First-principles data

Co<sub>2</sub>V (space group Immm, no. 71), cell parameters taken from VPt<sub>2</sub> | BEEF-vdW (remark: doubtful) | total magnetic moment per atom: 0.61 Bohr magnetons per atom
PtRh<sub>2</sub>Mg<sub>6</sub> (space group P-3m1, no. 164), biaxially strained by -2% in the (0001) plane | DFT (r2SCAN) | volume: 16.1 A^3/atom
Co2Cu5Ni5 (space group C2/m), +0.75% biaxial strain in the (001) plane | DFT (PBEsol) | near-E<sub>F</sub> spin polarization: -53.41 % | maximum spin magnetic moment on a single atom: 1.730 Bohr magnetons | strain energy E<sub>s</sub>: 0.807 meV atom⁻¹ | average in-plane stress (tensile positive): 1.595 GPa
GaAgAu<sub>4</sub> (space group Cmmm, no. 65) | SG4 | theoretical VBM–CBM gap: 0.00 eV